DFT results

1. monoclinic Sr3Ga4Al7 (C2/m, no. 12): r2SCAN wavelength (dip in reflectance) 740 nm, reflectance (dip in reflectance) 60 %
2. hexagonal Pd2AsTe (P-6m2, no. 187): r2SCAN interband ε2 (0.5 eV) 113, interband ε2 (0.75 eV) 79, interband ε2 (1 eV) 43, interband ε2 (1.25 eV) 26, interband ε2 (1.5 eV) 20, interband ε2 (2 eV) 13
3. rhombohedral Rh3Te8 (R-3, no. 148): r²SCAN+rVV10 interband ε2 (3 eV) 22, interband ε2 (5 eV) 5.3
4. Na2NiFeF7 weberite: r²SCAN+U nearest neighbours (Fe–F) 1.93 Å, nearest neighbours (Ni–F) 1.96 Å, nearest neighbours (Na–F) 2.21 Å